Simulation summary

PET-MAD-S 1.6 (machine-learned potential) predicts that orthorhombic Ta$_5$CoRu$_5$Pt (space group Imm2) (shear strain of +2.25% between the [010] and [001] directions) has an E$_{strain}$ of 2.445 meV atom⁻¹ and a σ$_{shear}$ of 2.249 GPa.
DFT (PBEsol) gives monoclinic Sc$_2$GeO$_5$ (space group C2/c) (-2% [010] uniaxial strain) an E$_{strain}$ of 2.826 meV atom⁻¹ and a tension-positive uniaxial stress of -3.569 GPa.
EAM (force field) predicts that cubic TiPdNi$_4$ (space group F$\bar{4}$3m) (-2.4% [001] uniaxial strain) has an E$_{strain}$ of 3.520 meV atom⁻¹ and a tension-positive uniaxial stress of -3.717 GPa.
PET-MAD-S 1.6 (machine-learned potential) predicts that monoclinic Mg$_4$ZnCdO$_6$ (space group C2) (+2% [010] uniaxial strain) has an E$_{strain}$ of 3.075 meV atom⁻¹ and a tension-positive uniaxial stress of 4.733 GPa.
CHGNet 0.3.0 (machine-learned potential) gives wurtz-stannite MgCu$_2$SiSe$_4$ (-1% [010] uniaxial strain) an E$_{strain}$ of 0.187 meV atom⁻¹ and a tension-positive uniaxial stress of -0.271 GPa.
MACE-MPA-0 (machine-learned potential) gives orthorhombic Ge$_2$Si$_7$C (space group Imm2) (shear strain of +1.5% between the [010] and [100] directions) an E$_{strain}$ of 0.371 meV atom⁻¹ and a σ$_{shear}$ of 0.424 GPa.
EAM (force field) predicts that rhombohedral Ta$_5$W$_3$ (space group R32) (+2% [0001] uniaxial strain) has an E$_{strain}$ of 3.719 meV atom⁻¹ and a tension-positive uniaxial stress of 3.444 GPa.
DFT (PBEsol) gives rhombohedral Ga$_3$AlAs$_3$Sb (space group R3m) ((0001)-plane biaxial strain: +1.2%) an E$_{strain}$ of 2.882 meV atom⁻¹ and a mean in-plane stress (negative in compression) of 1.653 GPa.
DFT (PBEsol) predicts that tetragonal Nb$_5$V$_2$ (space group I4/mmm) ((001)-plane biaxial strain: -1.2%) has an E$_{strain}$ of 4.524 meV atom⁻¹ and a mean in-plane stress (negative in compression) of -3.418 GPa.
MACE-MPA-0 (machine-learned potential) gives monoclinic Cu$_5$Ge (space group C2/m) (-3.6% biaxial (100) strain at constant perpendicular cell length) an E$_{strain}$ of 32.62 meV atom⁻¹ and a mean in-plane stress (negative in compression) of -13.03 GPa.
PET-OMat-S (machine-learned potential) predicts that Pb4SnSe3Te2 (space group R3m) (-0.75% biaxial strain in the (11-20) plane) has an E$_{strain}$ of 0.750 meV atom⁻¹ and a mean in-plane stress (negative in compression) of -0.528 GPa.
SevenNet-0 (machine-learned potential) gives Pt9LiAg2 (space group P-3m1) (+1.6% biaxial strain in the (0001) plane) an E$_{strain}$ of 5.338 meV atom⁻¹ and a mean in-plane stress (negative in compression) of 3.235 GPa.
SevenNet-l3i5 (machine-learned potential) gives orthorhombic MnCoNi$_6$ (space group Pmm2) (under uniaxial strain of +1.5% in the [001] direction, other dimensions fixed) an E$_{strain}$ of 2.303 meV atom⁻¹ and a tension-positive uniaxial stress of 4.440 GPa.
PET-OMat-S (machine-learned potential) predicts that tetragonal SrCu$_2$O$_2$ (space group I4$_1$/amd) ((001)-plane biaxial strain: +1%) has an E$_{strain}$ of 0.793 meV atom⁻¹ and a mean in-plane stress (negative in compression) of 0.837 GPa.
CHGNet 0.3.0+D3(BJ) (machine-learned potential) predicts that triclinic ScGaNb$_2$O$_8$ (space group P$\bar{1}$) ((010)-plane biaxial strain: +4.5%) has an E$_{strain}$ of 35.84 meV atom⁻¹ and a mean in-plane stress (negative in compression) of 10.94 GPa.
PET-OMAD-S (machine-learned potential) predicts that tetragonal Sr$_2$Zn$_3$Al$_5$ (space group P$\bar{4}$m2) (+3% biaxial (110) strain at constant perpendicular cell length) has an E$_{strain}$ of 14.03 meV atom⁻¹ and a mean in-plane stress (negative in compression) of 3.404 GPa.